Compound & Symmetry & Case & Theory & Remark & Result \\
\hline
Na6S2O9 & I4/mmm & neutral S vacancy, 34-atom cell & r²SCAN+rVV10 & doubtful & calculated largest gap near E$_{F}$ 1.367 eV \\
Ga$_{4}$Al$_{4}$P$_{5}$As$_{3}$ & Pmm2, #25 & P$_{i}^{0}$ defect, supercell of 32 atoms & HSE06 & - & calculated largest gap near E$_{F}$ 0.453 eV; calculated gap between the highest occupied and lowest unoccupied levels 0.000 eV \\